DFT results

## single Sn atom adsorbed on free-standing puckered SnS monolayer
r2SCAN+rVV10 + SOC results
remark: such values missed their lab check
double donor level (2+/+) above Ev: 0.54 eV
double donor level (2+/+) below Ec: 1.25 eV
position of the +2/+1 defect transition level relative to E_vac: -4.42 eV
donor level (+/0) above Ev: 0.84 eV
donor level (+/0) below Ec: 0.94 eV
position of the +1/0 defect transition level relative to E_vac: -4.12 eV

## substitutional defect Nb_W in an unsupported 2H-WS2 sheet one monolayer thick
r2SCAN+rVV10 results
remark: such values missed their lab check
acceptor level (0/-) above Ev: 0.53 eV
acceptor level (0/-) below Ec: 1.44 eV
position of the 0/-1 defect transition level relative to E_vac: -5.42 eV

## Ni_Pt point defect in suspended monolayer 1T-PtS2
hybrid DFT (HSE06) results
remark: such values missed their lab check
donor level (+/0) above Ev: -0.13 eV
donor level (+/0) below Ec: 2.82 eV
position of the +1/0 defect transition level relative to E_vac: -7.15 eV
acceptor level (0/-) above Ev: 1.76 eV
acceptor level (0/-) below Ec: 0.92 eV
position of the 0/-1 defect transition level relative to E_vac: -5.25 eV

## ZnTe, substitutional B on the Zn site
hybrid DFT (HSE06) results
remark: spin-orbit coupling matters here, and is left out; this method missed its lab check
transition level (+/-) above Ev: 1.80 eV
transition level (+/-) below Ec: 0.52 eV

## single Ge atom adsorbed on free-standing puckered GeSe monolayer
dielectric-dependent range-separated hybrid r2SCAN results
remark: the same atoms are lower as another defect; such values missed their lab check
donor level (+/0) above Ev: 0.86 eV
donor level (+/0) below Ec: 1.79 eV
position of the +1/0 defect transition level relative to E_vac: -4.65 eV
acceptor level (0/-) above Ev: 1.98 eV
acceptor level (0/-) below Ec: 0.68 eV
position of the 0/-1 defect transition level relative to E_vac: -3.54 eV

## 4H-SiC, substitutional Ba on the C site, on the 2b site with 4 Si neighbours at a mean 1.88 Å
hybrid DFT (HSE06) results
remark: the host's gap may be too narrow
triple donor level (3+/2+) above Ev: 1.03 eV
triple donor level (3+/2+) below Ec: 2.11 eV
acceptor level (0/-) above Ev: 2.33 eV
acceptor level (0/-) below Ec: 0.81 eV
double acceptor level (-/2-) above Ev: 2.61 eV
double acceptor level (-/2-) below Ec: 0.53 eV

## corundum (Al2O3), substitutional Nb on the Al site
G0W0@r2SCAN + r2SCAN relaxation energies results
remark: less sure for a partly filled d or f shell; the host's gap may be too narrow; not converged with the cell's size; not checked against measurements
double donor level (2+/+) above Ev: 4.26 eV

## 2H-MoS2 (P63/mmc), interstitial Ru
G0W0@r2SCAN + r2SCAN+rVV10 relaxation energies results
remark: a lower state may be missing; less sure for a partly filled d or f shell; not converged with the cell's size; not checked against measurements
transition level (2+/0) above Ev: 0.33 eV
acceptor level (0/-) above Ev: 0.85 eV

## MgO, substitutional Cr on the Mg site
r2SCAN with HSE06 band edges results
remark: less sure for a partly filled d or f shell; a charge may not be stable; an unsure finite-size correction; the carriers may be the host's own; the host's gap may be too narrow; this method missed its lab check
triple donor level (3+/2+) above Ev: 0.03 eV
triple donor level (3+/2+) below Ec: 6.51 eV

## HfO2 (Pca21), La on Hf's site
DD-RSH-CAM results
remark: less sure for a partly filled d or f shell; the carriers may be the host's own; a charge may not be stable; this method missed its lab check
donor level (+/0) above Ev: 1.14 eV
donor level (+/0) below Ec: 5.97 eV

## GaN, substitutional Ge on the N site, net spin 2 μB at charge +1 and 1 μB at charge 0
HISS results
remark: this method missed its lab check
donor level (+/0) above Ev: 1.63 eV
donor level (+/0) below Ec: 2.43 eV

## wurtzite AlN (P63mc), Hg on Al's site, net spin 2 μB at charge +1 and 1 μB at charge 0
DFT (r2SCAN) results
remark: this method missed its lab check
donor level (+/0) above Ev: 0.20 eV
donor level (+/0) below Ec: 4.71 eV

## cubic Y2O3, P in an interstitial position
DD-RSH-CAM results
remark: a lower state may be missing; the host's gap may be too wide; this method missed its lab check
transition level (3+/+) above Ev: 4.39 eV
transition level (3+/+) below Ec: 2.69 eV
transition level (+/-) above Ev: 4.84 eV
transition level (+/-) below Ec: 2.24 eV
transition level (-/3-) above Ev: 5.16 eV
transition level (-/3-) below Ec: 1.92 eV

## Si, substitutional As complexed with substitutional C, in its lowest form at each charge
hybrid DFT (HSE06) results
remark: the pair may not be bound
donor level (+/0) above Ev: 0.67 eV
∂(ε(+1/0) − E_VBM)/∂P: 33 meV/GPa
pressure coefficient of EC − ε(+1/0): -51 meV/GPa

## ZnGaInO4 (P2/m), substitutional Li on the Zn site complexed with a Zn-on-Ga antisite defect, with its cations ordered, in its lowest form at each charge
DFT (r2SCAN) results
remark: one charge would lose its carrier to a band; not checked against measurements
acceptor level (0/-) above Ev: -0.42 eV
∂(ε(0/-1) − E_VBM)/∂P: -31 meV/GPa
pressure coefficient of EC − ε(0/-1): 51 meV/GPa

## rutile TiO2 (P42/mnm), Sc on Ti's site
hybrid DFT (HSE06) results
remark: less sure for a partly filled d or f shell; the host's gap is unsure; not checked against measurements
transition level (+/-) above Ev: 0.34 eV
transition level (+/-) below Ec: 3.07 eV